crystal	symmetry	case	theory	remark	¹¹⁵In isotropic hyperfine constant [MHz]	axial hyperfine parameter b for indium-115 (with A∥ = a + 2b) [MHz]
bixbyite indium(III) oxide	No. 206	complex of a C-on-O substitution and a Ti-on-In substitution (CO–TiIn), charge +2, spin 1/2, on the In site with 6 O at a mean 2.19 Å, about C1 symmetry, nucleus: In with 5 O at 2.09 to 2.18 Å, 3.5 Å from the atom with the most spin	r2SCAN on HSE06 geometries	the isotropic part lacks core polarization	21.2	2.95